Within DFT-r2SCAN, Li6AlMoO7F (F-43m, No. 216) is found to have a volume of 7.7 Å^3/atom.
Within DFT-PBE, ZnNiMn2O6 (R3, No. 146) is found to have a net magnetic moment μ of 0.40 μ_B/atom.
Ta3Nb2IrB2 (Amm2, No. 38) was studied in DFT-r2SCAN, where its formation energy per atom equals -0.57 eV per atom.
Co2NiAl2 (I4/mmm, No. 139) was studied in DFT-r2SCAN, where its crystallographic density Dx equals 6.57 g/cm^3, its E_compound − E_competing phases equals 61 meV per atom, its cohesion energy equals 4.69 eV per atom and its DOS at the Fermi level equals 0.71 per eV per atom.